Relaxed structures from a DFT study of C on P's site at the P core of the 30° Shockley partial in InP (F-43m)

They can include metastable forms and reference structures, such as a clean host or a free molecule. Learned potentials proposed many of the starting structures, and made any amorphous part.

The defect in the dipole's cell (CIn288P287, charge +1), relaxed in r2SCAN:
576
Lattice="22.3452 -20.4671 0.9988 21.172 20.4671 -0.9253 0 0 16.707" pbc="T T T"
P 13.007 9.781 -0.402
In 27.551 7.255 -0.251
P 27.539 9.806 -0.254
In 15.435 10.621 -0.275
In 29.937 10.706 -0.337
P 15.468 13.189 -0.255
In 17.945 3.815 -0.15
P 17.887 6.373 -0.224
P 25.151 6.385 -0.187
In 20.304 7.219 -0.188
P 20.283 9.777 -0.207
In 22.697 10.627 -0.202
P 22.702 13.183 -0.167
In 17.895 14.036 -0.176
In 25.111 14.035 -0.2
P 22.811 2.969 -0.099
In 25.208 3.831 -0.126
P 17.968 16.6 -0.085
P 25.148 16.588 -0.119
In 20.401 17.465 -0.064
In 15.804 0.392 0.039
In 22.941 0.416 0.042
P 13.489 -0.574 0.139
P 18.282 -3.829 0.211
In 20.686 -2.984 0.178
In 27.998 -2.995 0.247
In 13.224 -3.177 0.323
P 30.527 -7.238 0.398
P 32.968 -3.756 0.376
In 32.946 -6.352 0.489
In 11.184 -6.202 0.484
C 11.192 -4.02 0.475
P 8.802 -7.226 0.622
In 6.382 -3.033 0.738
In 35.42 -3.02 0.806
P 6.398 -0.462 0.87
In 4.074 0.459 0.988
P 42.95 -0.44 1.097
P 35.721 -0.453 1.177
In 40.563 0.432 1.163
P 4.413 2.996 1.24
In 6.872 3.811 1.305
P 6.924 6.374 1.422
In 35.992 3.946 1.468
P 35.977 6.476 1.538
P 9.989 -0.688 1.625
In 33.555 0.682 1.58
In 9.362 7.19 1.62
P 11.891 2.908 1.719
P 33.571 3.162 1.693
In 31.146 7.306 1.712
P 31.135 9.843 1.734
In 11.795 10.652 1.668
In 14.296 3.812 1.846
P 14.244 6.374 1.766
P 28.762 6.409 1.836
P 16.654 9.782 1.824
In 26.316 10.638 1.837
In 28.793 3.862 1.879
P 21.522 6.376 1.908
In 16.666 7.22 1.853
In 23.93 7.229 1.897
P 23.908 9.782 1.883
In 19.076 10.627 1.88
P 19.096 13.188 1.913
P 26.315 13.188 1.873
In 21.514 14.041 1.931
P 19.176 2.97 1.958
P 26.419 2.971 1.97
In 21.584 3.821 1.976
P 21.578 16.6 2.019
In 23.997 17.462 1.992
P 24.188 -0.441 2.129
P 31.392 -0.431 2.097
In 12.241 0.387 2.124
In 19.329 0.419 2.139
In 26.582 0.422 2.105
In 21.952 -16.615 2.24
In 10.126 -3.242 2.243
P 16.933 -0.432 2.187
P 19.535 -17.477 2.283
P 22.009 -14.058 2.33
In 24.429 -13.21 2.339
In 21.992 -6.389 2.342
P 21.926 -3.834 2.269
In 17.038 -2.987 2.28
In 24.337 -2.994 2.281
In 17.22 -13.166 2.382
P 17.203 -10.621 2.419
P 24.448 -10.649 2.373
In 19.614 -9.781 2.373
In 26.87 -9.81 2.42
P 19.582 -7.229 2.357
P 26.863 -7.244 2.392
P 14.645 -3.845 2.373
P 29.251 -3.83 2.371
In 31.681 -2.993 2.426
In 12.359 -9.748 2.538
In 14.733 -6.39 2.457
In 29.285 -6.402 2.468
P 31.727 -10.696 2.566
P 12.325 -7.206 2.557
P 34.162 -7.231 2.606
In 7.543 -6.417 2.694
P 7.654 -3.878 2.747
In 36.598 -6.419 2.823
In 7.861 0.388 2.79
P 36.651 -3.844 2.907
In 39.102 -3.011 3.001
P 2.975 -0.444 3.093
P 39.298 -0.446 3.22
In 0.593 0.434 3.151
In 36.943 0.486 3.295
P 8.143 2.904 3.375
P 37.106 3.026 3.551
In 34.776 7.304 3.646
In 10.594 3.709 3.745
P 10.586 6.299 3.73
In 32.324 3.957 3.802
P 32.362 6.482 3.792
In 13.001 7.2 3.837
P 13.007 9.779 3.777
In 29.925 10.678 3.829
In 27.544 7.253 3.926
P 27.525 9.801 3.92
In 15.432 10.628 3.901
P 15.457 13.199 3.923
P 15.524 2.964 3.973
P 29.99 3.008 3.985
In 17.946 3.812 4.032
In 25.202 3.831 4.049
P 17.887 6.372 3.954
P 25.147 6.383 3.985
In 20.305 7.221 3.991
P 20.29 9.78 3.969
In 22.705 10.635 3.974
P 22.723 13.194 4.008
In 17.887 14.037 4
In 25.137 14.055 3.972
P 25.226 16.615 4.044
P 22.809 2.968 4.072
P 17.947 16.601 4.091
In 20.377 17.46 4.112
P 27.784 -0.451 4.22
P 20.576 -0.44 4.213
In 15.646 0.414 4.24
In 22.965 0.417 4.2
In 30.139 0.474 4.16
P 23.135 -17.475 4.327
In 25.562 -16.619 4.335
In 20.693 -2.993 4.344
In 18.357 -16.598 4.381
P 25.63 -14.06 4.432
In 20.808 -13.196 4.424
P 23.21 -7.238 4.438
In 18.369 -6.387 4.447
P 18.289 -3.836 4.363
P 25.57 -3.843 4.388
In 27.989 -3.005 4.435
P 13.217 -0.45 4.364
P 18.393 -14.045 4.464
In 28.058 -13.223 4.501
P 28.089 -10.657 4.521
P 20.815 -10.64 4.46
In 15.995 -9.789 4.519
In 23.231 -9.796 4.457
P 15.971 -7.244 4.517
In 25.628 -6.404 4.468
In 13.465 -3.01 4.473
P 13.585 -10.627 4.594
In 30.516 -9.817 4.635
P 30.525 -7.238 4.579
P 11.044 -3.769 4.622
P 32.971 -3.767 4.577
In 32.948 -6.364 4.674
In 11.129 -6.345 4.657
P 8.739 -7.247 4.784
In 6.491 -3.013 4.865
In 35.422 -3.007 4.998
P 6.745 -0.447 4.986
In 4.306 0.417 5.125
P 42.864 -0.444 5.271
In 40.482 0.438 5.338
P 35.694 -0.436 5.363
P 4.451 2.974 5.405
In 6.895 3.8 5.455
P 6.935 6.367 5.584
In 35.981 3.944 5.673
P 35.969 6.476 5.731
In 9.367 7.191 5.788
In 11.797 10.654 5.846
In 33.534 0.683 5.887
P 11.843 2.88 5.926
P 33.557 3.166 5.891
P 14.232 6.355 5.949
In 31.136 7.303 5.893
P 31.131 9.838 5.903
In 14.273 3.787 6.036
P 28.752 6.407 6.011
In 16.657 7.212 6.029
P 16.651 9.777 5.996
In 26.31 10.628 6.017
P 19.188 2.973 6.133
P 26.402 2.968 6.144
In 28.774 3.863 6.076
P 21.526 6.375 6.084
In 23.933 7.225 6.076
P 23.904 9.778 6.061
In 19.074 10.625 6.053
P 19.099 13.187 6.082
P 26.305 13.178 6.055
In 21.518 14.043 6.099
In 24.01 17.473 6.139
In 21.595 3.821 6.153
P 21.589 16.603 6.178
P 16.966 -0.438 6.286
P 24.153 -0.449 6.309
P 31.362 -0.445 6.281
In 19.357 0.422 6.276
In 26.536 0.417 6.284
In 21.935 -16.612 6.42
P 21.914 -3.838 6.448
P 19.515 -17.476 6.463
P 21.999 -14.056 6.508
In 24.418 -13.203 6.517
P 24.443 -10.645 6.549
P 19.577 -7.231 6.541
In 21.988 -6.393 6.523
P 14.707 -3.857 6.54
In 17.094 -2.991 6.455
In 24.325 -3 6.459
In 17.214 -13.171 6.569
P 17.198 -10.625 6.606
In 19.609 -9.784 6.553
In 26.867 -9.81 6.601
P 26.858 -7.246 6.57
In 14.755 -6.408 6.605
P 29.242 -3.835 6.556
In 31.672 -3.004 6.626
In 12.109 0.39 6.557
P 31.729 -10.696 6.741
In 12.375 -9.811 6.694
P 12.357 -7.271 6.694
In 29.281 -6.406 6.651
P 34.163 -7.232 6.79
In 7.539 -6.451 6.895
In 9.944 -3.112 6.876
In 36.593 -6.404 7.006
P 7.54 -3.907 6.985
P 36.64 -3.83 7.102
In 39.093 -3.005 7.185
P 3.001 -0.429 7.176
In 7.693 0.434 7.22
In 0.606 0.433 7.259
P 39.27 -0.442 7.413
In 36.9 0.472 7.541
P 8.096 2.956 7.577
P 9.94 -0.642 7.736
P 37.093 3.02 7.747
In 34.763 7.31 7.845
In 10.566 3.732 7.944
P 10.577 6.315 7.91
In 32.317 3.962 8.012
P 32.348 6.492 7.969
In 12.998 7.206 8.015
P 13.008 9.783 7.954
In 29.913 10.646 8.009
P 15.556 2.971 8.147
P 17.896 6.386 8.129
In 27.541 7.234 8.114
P 20.287 9.782 8.146
P 27.515 9.783 8.1
In 15.435 10.629 8.075
P 15.467 13.198 8.092
P 29.979 3.004 8.155
In 17.965 3.832 8.204
In 25.205 3.821 8.239
P 25.142 6.373 8.166
In 20.312 7.226 8.167
In 22.7 10.63 8.153
P 22.706 13.185 8.185
In 17.896 14.04 8.172
In 25.115 14.036 8.152
P 25.142 16.59 8.23
In 30.093 0.463 8.328
P 22.807 2.964 8.256
P 17.972 16.602 8.256
In 20.405 17.467 8.282
P 27.737 -0.454 8.378
P 20.538 -0.434 8.401
In 15.858 0.435 8.395
In 22.939 0.412 8.39
P 23.141 -17.479 8.49
In 25.569 -16.622 8.491
In 20.695 -2.986 8.531
P 13.522 -0.483 8.496
In 18.337 -16.605 8.568
P 18.389 -14.051 8.647
P 25.632 -14.063 8.596
In 20.802 -13.199 8.605
P 20.812 -10.644 8.638
In 23.228 -9.801 8.637
P 23.207 -7.244 8.617
In 18.361 -6.384 8.63
In 25.623 -6.407 8.647
P 18.291 -3.83 8.564
P 25.558 -3.849 8.565
In 27.973 -3.001 8.616
In 28.064 -13.235 8.667
P 28.09 -10.667 8.695
In 15.986 -9.781 8.703
P 15.955 -7.232 8.701
In 13.547 -3.039 8.654
P 13.572 -10.613 8.797
In 30.516 -9.821 8.811
P 30.525 -7.242 8.757
In 11.18 -6.56 8.835
P 11.222 -4.046 8.84
P 32.977 -3.765 8.76
In 32.946 -6.355 8.854
P 8.741 -7.285 8.969
In 6.365 -3.011 9.082
In 35.421 -2.933 9.19
P 6.399 -0.448 9.216
In 4.067 0.461 9.335
P 42.94 -0.437 9.429
In 40.547 0.429 9.487
P 35.588 -0.384 9.571
P 4.411 2.997 9.592
In 6.867 3.821 9.657
P 6.923 6.381 9.775
In 35.922 3.916 9.866
P 35.966 6.459 9.913
P 9.98 -0.651 9.981
In 9.363 7.191 9.974
In 11.796 10.655 10.025
P 11.893 2.913 10.075
P 33.52 3.135 10.053
P 14.245 6.377 10.121
In 31.135 7.312 10.074
P 31.131 9.846 10.089
In 14.301 3.816 10.203
P 28.76 6.393 10.194
In 16.668 7.224 10.207
P 16.656 9.785 10.173
P 23.906 9.78 10.239
In 19.077 10.63 10.232
In 26.313 10.633 10.199
P 26.311 13.185 10.228
P 19.183 2.973 10.315
P 26.421 2.967 10.331
In 21.592 3.82 10.336
In 28.808 3.84 10.278
P 21.525 6.375 10.263
In 23.934 7.225 10.257
P 19.097 13.191 10.263
In 21.516 14.044 10.283
P 31.259 -0.459 10.389
P 21.582 16.603 10.369
In 24.003 17.464 10.352
P 16.948 -0.428 10.547
P 24.163 -0.448 10.486
In 12.246 0.398 10.505
In 19.346 0.423 10.499
In 26.551 0.415 10.469
P 19.526 -17.482 10.633
In 21.941 -16.619 10.59
P 21.913 -3.839 10.631
In 24.324 -3 10.64
P 22.004 -14.062 10.682
In 17.203 -13.177 10.747
In 24.424 -13.215 10.692
P 24.442 -10.656 10.726
In 19.607 -9.786 10.73
P 26.851 -7.257 10.746
P 19.578 -7.233 10.716
In 21.988 -6.393 10.699
P 29.223 -3.851 10.728
In 17.095 -2.982 10.662
In 33.498 0.67 10.684
P 17.197 -10.629 10.78
In 26.864 -9.819 10.775
In 14.751 -6.397 10.803
In 29.271 -6.413 10.825
P 14.704 -3.844 10.772
In 31.637 -2.969 10.773
P 31.728 -10.696 10.921
In 12.375 -9.799 10.923
In 9.979 -3.113 10.854
P 12.355 -7.259 10.961
P 34.166 -7.23 10.966
In 7.545 -6.438 11.074
P 7.569 -3.889 11.123
In 36.6 -6.408 11.171
In 7.832 0.416 11.152
P 36.664 -3.841 11.252
In 39.116 -3.011 11.352
P 2.974 -0.441 11.441
In 0.589 0.433 11.49
P 39.359 -0.458 11.562
In 36.977 0.39 11.645
P 8.139 2.92 11.729
P 37.099 2.967 11.903
In 34.769 7.311 12.02
In 10.597 3.711 12.106
P 10.585 6.299 12.085
P 13.008 9.777 12.131
In 32.376 4.005 12.174
P 32.348 6.527 12.157
In 13.001 7.199 12.193
In 29.925 10.68 12.191
P 15.524 2.963 12.329
P 30.041 2.973 12.342
P 17.887 6.372 12.308
P 25.152 6.38 12.344
In 20.305 7.222 12.345
In 27.552 7.248 12.285
P 20.289 9.782 12.323
P 27.528 9.797 12.278
In 15.433 10.625 12.252
In 22.704 10.636 12.33
P 15.461 13.193 12.268
In 25.136 14.057 12.332
P 22.815 2.968 12.433
In 17.946 3.812 12.387
In 25.211 3.826 12.412
P 22.722 13.196 12.362
In 17.889 14.034 12.353
P 17.956 16.595 12.444
P 25.222 16.617 12.414
In 30.123 0.399 12.521
In 20.382 17.459 12.466
P 27.741 -0.455 12.584
P 20.58 -0.439 12.578
In 15.646 0.413 12.597
In 22.971 0.416 12.571
P 23.133 -17.477 12.675
In 18.324 -16.616 12.731
In 25.559 -16.619 12.687
P 25.557 -3.851 12.744
In 20.695 -2.992 12.716
P 13.215 -0.448 12.729
P 18.391 -14.058 12.818
P 25.63 -14.06 12.784
In 20.803 -13.203 12.777
P 20.812 -10.646 12.814
In 23.227 -9.802 12.811
P 23.204 -7.244 12.794
In 18.371 -6.385 12.807
In 25.622 -6.41 12.823
P 18.291 -3.834 12.759
In 27.971 -3.002 12.789
In 28.058 -13.222 12.857
P 28.091 -10.656 12.874
In 15.996 -9.781 12.88
P 15.972 -7.237 12.876
P 30.532 -7.233 12.929
P 32.989 -3.737 12.909
In 13.465 -3.009 12.852
P 13.59 -10.619 12.993
In 30.518 -9.812 12.988
In 11.129 -6.34 13.033
In 32.949 -6.33 13.021
P 11.048 -3.763 13.087
P 8.74 -7.245 13.158
In 6.487 -3.009 13.278
In 35.46 -2.982 13.349
P 6.737 -0.444 13.345
In 4.296 0.418 13.483
In 33.599 0.662 13.493
P 42.893 -0.447 13.624
In 40.516 0.432 13.684
P 35.844 -0.472 13.781
P 4.447 2.975 13.759
In 6.892 3.798 13.82
P 6.935 6.366 13.94
In 35.961 3.924 14.004
P 35.983 6.464 14.083
In 9.366 7.191 14.143
P 33.579 3.11 14.225
In 11.795 10.658 14.197
P 11.84 2.868 14.28
P 14.23 6.349 14.303
In 31.137 7.326 14.258
P 16.65 9.773 14.35
P 31.132 9.86 14.271
In 14.265 3.779 14.393
In 28.813 3.847 14.403
P 21.525 6.374 14.438
P 28.763 6.401 14.368
In 16.654 7.208 14.383
In 23.933 7.225 14.429
P 23.906 9.778 14.415
In 19.072 10.623 14.408
In 26.314 10.63 14.375
P 19.097 13.185 14.439
P 26.304 13.178 14.411
P 19.184 2.97 14.489
P 26.427 2.972 14.506
In 21.591 3.82 14.508
In 21.515 14.042 14.455
P 21.584 16.602 14.538
In 24.004 17.472 14.506
P 16.957 -0.442 14.644
P 31.497 -0.376 14.6
In 19.347 0.418 14.636
P 24.168 -0.444 14.682
In 26.556 0.42 14.661
P 19.52 -17.478 14.805
In 21.935 -16.613 14.769
P 21.921 -3.837 14.813
In 17.039 -2.995 14.836
In 24.331 -2.997 14.818
P 22.004 -14.056 14.859
In 17.217 -13.169 14.918
In 24.422 -13.202 14.87
P 24.447 -10.644 14.902
In 19.613 -9.782 14.908
P 19.579 -7.23 14.9
P 26.866 -7.242 14.922
In 21.989 -6.392 14.88
P 29.259 -3.823 14.894
In 31.674 -2.918 14.929
In 12.091 0.375 14.937
P 17.204 -10.623 14.962
In 26.87 -9.806 14.954
In 14.738 -6.384 14.951
In 29.288 -6.392 14.995
P 14.643 -3.841 14.953
P 31.729 -10.695 15.094
In 12.361 -9.745 15.074
P 12.335 -7.205 15.099
P 34.163 -7.227 15.134
In 7.535 -6.441 15.28
In 36.602 -6.426 15.356
P 7.592 -3.903 15.362
P 36.666 -3.862 15.443
In 10.065 -3.233 15.475
In 39.109 -3.008 15.54
P 3.001 -0.43 15.539
In 0.608 0.434 15.623
In 7.703 0.41 15.583
P 39.357 -0.454 15.784
In 37.001 0.469 15.843
P 8.097 2.941 15.933
P 9.938 -0.677 16.093
P 37.122 3.015 16.076
In 34.768 7.327 16.173
In 10.564 3.727 16.296
In 32.358 3.952 16.287
P 10.576 6.312 16.263
P 32.363 6.485 16.323
In 12.996 7.203 16.367
P 15.538 2.942 16.501
P 30.015 3.01 16.511
In 30.189 0.466 16.628
P 27.818 -0.441 16.746
P 23.14 -17.477 16.844
In 25.57 -16.621 16.848
P 20.539 -0.431 16.758
In 18.359 -16.602 16.912
P 25.58 -3.838 16.919
P 25.634 -14.062 16.951
P 18.402 -14.048 16.994
In 20.813 -13.195 16.956
In 28.066 -13.235 17.024
P 28.092 -10.665 17.048
P 20.821 -10.64 16.991
In 23.236 -9.795 16.99
P 23.218 -7.238 16.97
In 18.349 -6.383 16.983
In 25.634 -6.399 16.998
P 13.574 -10.597 17.147
In 15.986 -9.765 17.052
P 15.943 -7.219 17.052
In 30.517 -9.818 17.163
